Simulation summary

According to r²SCAN, La2Rh3AuAs4 in #115 has a ⟨ε2^inter⟩ (800–2500 nm) of 27.
At the r²SCAN level, YAlGe2 in #139 shows a ⟨ε2^inter⟩ (800–2500 nm) of 27.
According to r²SCAN, TaPdCu in P-6m2 has a ⟨ε2^inter⟩ (800–2500 nm) of 25.
At the r²SCAN level, Sc3Hf5As8 in #166 shows a ⟨ε2^inter⟩ (800–2500 nm) of 9.3.
According to r²SCAN, Eu2IrGa3 in #194 has a ⟨ε2^inter⟩ (800–2500 nm) of 33.
According to r²SCAN, V4AlC2 in #63 has a ⟨ε2^inter⟩ (800–2500 nm) of 35.
At the r²SCAN level, Ti5Fe4Ga in P4/mmm shows a ⟨ε2^inter⟩ (800–2500 nm) of 36.
At the r²SCAN level, LaMgRu in #64 shows a ⟨ε2^inter⟩ (800–2500 nm) of 24.